Computed values

Q: What does rev-vdW-DF2 give for the surface reaction CH$_{3}$CH$_{2}$I_ads → C$_{2}$H$_{5}$_ads + I_ads on Rh(111) with 3.0 × 10¹⁴ cm⁻² of preadsorbed CH$_{2}$CHCH$_{2}$ (slab area 1.01 × 10⁻¹⁴ cm² per cell) (remark: this method missed its lab check on clean surfaces' barriers)?
A: The forward activation barrier from the adsorbed reactant is 0.46 eV, the reverse activation energy relative to the separately adsorbed products is 1.82 eV and the transition-state energy relative to that on the clean surface, both referenced to the gas phase is 0.43 eV.

Q: What does optB88-vdW//rev-vdW-DF2 give for the reaction Ir(acac)(CO)2* → Ir(acac)(CO)* + CO* on Ir(211) precovered with 6.6 CH3 per nm² (1.82 nm² cell, acac: acetylacetonate) (remark: the same calculation in rev-vdW-DF2 missed its lab check on clean surfaces' barriers)?
A: The forward activation barrier from the adsorbed reactant is 0.08 eV, the transition-state energy relative to the gas-phase reactant is -1.38 eV and the transition-state energy relative to that on the clean surface, both referenced to the gas phase is 2.86 eV.

Q: What does rev-vdW-DF2 give for the reaction Al(CH3)2Cl* → Al(CH3)2* + Cl* on Al/Ni-terminated NiAl(110) precovered with 3.7 (Cp) per nm² (1.64 nm² cell) (remark: this method missed its lab check on clean surfaces' barriers; only an estimate, as no saddle converged)?
A: The forward activation barrier from the adsorbed reactant is 1.13 eV and the transition-state energy relative to the gas-phase reactant is 0.42 eV.

Q: What does RPBE//rev-vdW-DF2 give for the reaction CH3NCH2* → CH3NCH* + H* on Al/Ru-terminated RuAl(110)?
A: The forward activation barrier from the adsorbed reactant is 0.02 eV and the transition-state energy relative to the gas-phase reactant is -0.83 eV.

Q: What does optB88-vdW//rev-vdW-DF2 give for the reaction Mo(PhEt)2* → Mo(cyclo[C(CHCH3)CHCHCHCHCH])(PhEt)* + H* on Mo(321) precovered with 9.0 NH per nm² (1.67 nm² cell, PhEt: ethylbenzene) (remark: the same calculation in rev-vdW-DF2 missed its lab check on clean surfaces' barriers; the layer rearranges into a higher form than its reference, and a lower one may exist; the search may have missed a lower arrangement of the layer)?
A: The forward activation barrier from the adsorbed reactant is 1.73 eV and the transition-state energy relative to the gas-phase reactant is 0.83 eV.

Q: What does r2SCAN+rVV10//rev-vdW-DF2 give for the reaction Ru(CH2CHCHCH2)(PhEt)* → Ru(CH2CHCHCH)(PhEt)* + H* on Ru(0001) precovered with 7.5 NH per nm² (1.59 nm² cell, PhEt: ethylbenzene) (remark: the same calculation in rev-vdW-DF2 missed its lab check on clean surfaces' barriers; an adsorbate's ring lies on the surface, and has nearly left its metal; the layer has a lower arrangement that the search missed; the barrier may be far too high, as the path may not begin at the reactant's lowest pose)?
A: The forward activation barrier from the adsorbed reactant is 1.19 eV.

Task: estimate the r2SCAN+rVV10//rev-vdW-DF2 result for the elementary step AlH(CH$_{3}$)$_{2}$I* → AlH(CH$_{3}$)I* + CH$_{3}$* over Al/Cu-terminated CuAl$_{2}$(101) (θ phase) (remark: the same calculation in rev-vdW-DF2 missed its lab check; a bond is so stretched that an adsorbate may be little more than its pieces; the surface itself rearranges; the barrier may be far too high, as the path may not begin at the reactant's lowest pose).
Answer: forward activation barrier from the adsorbed reactant 1.00 eV